DFT results

At the PET-OMAD, harmonic, on a structure that the potential relaxed and DFT didn't level, Ir3CuZn2Al2 [P4/mmm] (element: Cu) shows a √⟨u²⟩ per Cartesian direction for Cu at T = 298 K (machine-learned force field) of 0.090 angstrom.